Compound  Space group  Case  Method  RMS atomic displacement from lattice sites [Å]  Largest principal strain against the equal-volume perfect lattice in any cell, good to 2 points [%]
ruthenium aluminide  Pm-3m  random distribution of Ga on the Al sublattice, 6.1 defects per 100 lattice sites, i.e. 12% of the Al sublattice  DFT-PBEsol  0.01  0.0